First-principles data

* Sb4Te3 (R-3m): r²SCAN+rVV10 volume 32 Å³ per atom
* trigonal zinc gallium germanide Zn₂Ga₃Ge₅ (No. 164): r2SCAN volume 21 Å³ per atom
* hexagonal titanium carbide TiC₈ (No. 191): r2SCAN volume 9 Å³ per atom
* tetragonal intermetallic La₂Fe₃Sn₅ (No. 128): r2SCAN volume 23 Å³ per atom
* TaV2Al (P4/mmm): r2SCAN volume 16 Å³ per atom
* tetragonal copper hafnium fluoride CuHfF₂ (No. 82): r2SCAN volume 13 Å³ per atom
* triclinic strontium gallium sulfide SrGaS₃ (No. 2): r2SCAN volume 24 Å³ per atom
* triclinic NbMnP₂O₆ (No. 1): r²SCAN+U+rVV10 volume 13 Å³ per atom